clean Ru(0001) compared with amorphous SiO2 with an OH density of 4.1 nm⁻², initial uptake of tricarbonyl(1,3-cyclohexadiene)ruthenium after the inhibitor bis(dimethylamino)dimethylsilane (100 Pa; a full layer wherever it stays), precursor partial pressure 10 Pa / transition-state theory on optB88-vdW//r2SCAN+rVV10 (no better than guessing on published processes) (remark: r2SCAN+rVV10 missed its lab check on sticking probabilities; first steps on ideal surfaces, not a film's selectivity; one patch of a glass that a learned potential made; the slab has a lower form; this approach missed its lab check on selectivity; uptake on Ru(0001) is rough; uptake on SiO2 may be too high) / log10[uptake rate on Ru(0001) / uptake rate on SiO2] at 150 °C 7.5 / log10[uptake rate on Ru(0001) / uptake rate on SiO2] at 250 °C 5.7 / log10[uptake rate on Ru(0001) / uptake rate on SiO2] at 350 °C 4.5